Q: What does DFT-r2SCAN give for Cs6BiTeF (F-43m, no. 216)?
A: The magnetization M is 0.0 μB per atom.

Task: estimate the DFT-r2SCAN result for Eu(OH)Br2 (P21/m, no. 11) (remark: the magnetic order is undecided).
Answer: magnetization M 1.2 μB per atom

Q: What does DFT-PBEsol give for Ti5Sn2Si (I4/mcm, no. 140)?
A: The magnetization M is 0.0 μB per atom.

Q: What does r2SCAN+rVV10 give for Co2Se2ICl (Pmm2, no. 25) (remark: the magnetic order is undecided)?
A: The magnetization M is 0.0 μB per atom.

Q: What does DFT-r2SCAN give for ZnPtSeO6 (P312, no. 149)?
A: The magnetization M is 0.0 μB per atom.

Q: What does DFT-PBE give for LaOsGe3 (I4mm, no. 107)?
A: The magnetization M is 0.0 μB per atom.

Task: estimate the DFT-PBE result for LaHSe (Pnma, no. 62).
Answer: magnetization M 0.0 μB per atom

Q: What does r2SCAN+rVV10 give for MoO2F (P4/mmm)?
A: The magnetization M is 0.0 μB per atom.